compound & symmetry & system & theory & remark & result \\
\hline
LaNiIrAl$_{5}$ & No. 44 & - & r2SCAN meta-GGA & - & field gradient Vzz (Ir) 2.99 ×10²¹ V/m²; field gradient's asymmetry (Ir) 0.20; quadrupole coupling size (Ir) 59.1 MHz; highest NQR line (Ir) 29.7 MHz \\
Ce$_{5}$Ta$_{2}$O$_{12}$ & No. 12 & - & r2SCAN+U shifted to the HSE06 gap & - & refractive index at 589 nm 1.70 \\
HfGeTe & No. 129 & electrons & HSE06 + SOC & - & Seebeck coefficient at 900 K (doping 1e+18 per cm³) -1 μV/K; Seebeck coefficient at 900 K (doping 1e+19 per cm³) -1 μV/K; Seebeck coefficient at 900 K (doping 1e+20 per cm³) -1 μV/K \\
RbNa$_{2}$BO$_{3}$ & No. 59 & Rb$_\text{Na}$ center, defect formation energy minimized over growth conditions & r2SCAN with HSE06 band edges & - & formation energy with Fermi level in mid gap 0.81 eV \\
ordered In$_{0.25}$Al$_{0.75}$N & No. 8 & - & r2SCAN meta-GGA & signs depend on the cell's orientation & electrons' part of the Pockels coefficient (r13) 0.02 pm/V; electrons' part of the Pockels coefficient (r51) 0.02 pm/V; electrons' part of the Pockels coefficient (r11) 0.14 pm/V; electrons' part of the Pockels coefficient (r21) 0.07 pm/V; electrons' part of the Pockels coefficient (r53) 0.25 pm/V; electrons' part of the Pockels coefficient (r33) 0.00 pm/V \\
ZnSnSb$_{2}$(101) (I$\bar{4}$2d)/AgAlTe$_{2}$(101) (I$\bar{4}$2d) interface, fit 2 & - & - & r2SCAN+rVV10 & - & interface dipole -0.58 eV \\
Ba$_{3}$Co(CN)$_{3}$ & No. 176 & - & HSE06 + SOC & - & undoped Seebeck coefficient with scattering by density of states (600 K) -855 μV/K; undoped Seebeck coefficient with scattering by density of states (900 K) -516 μV/K \\
Cu$_{3}$NbS$_{4}$(110) (P$\bar{4}$3m)/CuBSe$_{2}$(101) (I$\bar{4}$2d) interface & - & - & r2SCAN+rVV10 & - & work of separation 0.63 J/m²; interface dipole 1.26 eV \\